{"compound": "titanium trialuminide", "space_group": "I4/mmm", "system": "randomly distributed O interstitials, D0₂₂ structure, 3.1 defects per 100 lattice sites", "method": "DFT (PBEsol)", "typical O–O nearest-neighbor distance [Å]": 4.41, "typical nearest-neighbor distance from O to Ti [Å]": 2.09, "typical nearest-neighbor distance from O to Al [Å]": 1.84, "typical Ti–Ti nearest-neighbor distance [Å]": 3.79, "typical nearest-neighbor distance from Ti to Al [Å]": 2.68, "typical Al–Al nearest-neighbor distance [Å]": 2.70}
{"compound": "a-In–Ga–Zn–O with cation ratio In:Ga:Zn = 3:1:2", "system": "In atom (bonded to 5 O at 2.04 to 2.18 Å), quenched structure 5, no defects", "method": "LAK on r2SCAN geometries", "remark": "such values missed their lab check, which had only other elements; a learned potential made the glass", "QCC C_Q for In-115 [MHz]": -186}